AlO (space group Imm2) by CHGNet 0.3.0 (machine-learned potential) (remark: doubtful: it relaxed to a cell whose proportions differ from the given one's by over 8%) → arithmetic mean of the Voigt and Reuss shear moduli 10.47 GPa, Hill Young's modulus EH 30.04 GPa, VRH Poisson's ratio 0.435, longitudinal wave velocity of the polycrystalline aggregate 6.185 km/s, S-wave velocity of the polycrystalline material 2.100 km/s, Debye temperature from elastic constants 288.1 K